With TASK, we obtain for a (0001) film of Li (about 15 Å thick, with Ag for the outermost Li) a mean density of states in a window of roughly ±0.2 eV centred on EF of 0.324 states/eV per atom.
With SG4, we obtain for AlAuSeS [No. 8] (remark: doubtful) an electron band mass of 0.30 m_e.
With SG4, we obtain for HgTl2SiSe4 [No. 121] a calculated min. direct gap of 0.620 eV.
Calculations on a neutral missing C atom (VC) (site 1 of 5) in TiSi3TaC5 [No. 156] (supercell size: 40 atoms, reference: pure elements) with r²SCAN+SOC yield a formation enthalpy of 1.31 eV.
With AM05, we obtain for a neutral O vacancy in BaCuO2 [P3121] (36-atom cell) a mean density of states in a window of roughly ±0.4 eV centred on EF of 0.568 states/eV per atom.
With SG4, we obtain for Sn2CuLi2 [No. 141] a mean density of states in a window of roughly ±0.2 eV centred on EF of 0.269 states/eV per atom.
Calculations on Ni3Ta (0001) [No. 166] (19.2 Å thick film) with SCAN+rVV10 (remark: doubtful: it includes the strain energy of another functional's geometry) yield a surface energy σ of 2.62 J m-2.
With r2SCAN, we obtain for Ba3GeO (001) [No. 62] (14.9 Å thick film) a surface energy σ of 0.48 J m-2.
Calculations on GaInSrBaO5 [No. 8] with MACE-MPA-0 (machine-learned potential) yield a G_Hill of 44.51 GPa, an isotropic Young's modulus in the Voigt–Reuss–Hill (VRH) scheme of 115.5 GPa, a highest Gamma-point phonon wavenumber of the calculated cell of 676.9 cm^-1, an enthalpy of mixing ΔH_mix from the Ima2 end members Ba2InGaO5 and Sr2InGaO5 of 11.53 meV/atom, a ν (Hill average) of 0.298 and a longitudinal wave speed cL in a polycrystal of 5.207 km/s.
With r2SCAN, we obtain for a neutral Ru vacancy in RuCo2NiAl4 [P4/mmm] (32-atom cell) an average nearest-neighbor outward relaxation at the defect site of -0.063 Å and a maximum change in position of a host atom of 0.066 Å.
With r2SCAN, we obtain for a neutral missing Sc atom (VSc) in CuScB [No. 63] (30 atoms per supercell) a mean density of states in a window of roughly ±0.4 eV centred on EF of 0.389 states/eV per atom.
Calculations on the (11-20) surface plane of TaAs (tantalum arsenide) [No. 194] (10.0 Å thick film) with SevenNet-l3i5 (machine-learned potential) yield a surface energy σ of 1.51 J m-2.